Calculated properties

BiO4Sc [P2/c] by r2SCAN => modulus of rigidity 69 GPa, E-modulus 179 GPa
Si4Ta3Y2 [P21/c] by r2SCAN => modulus of rigidity 107 GPa, E-modulus 262 GPa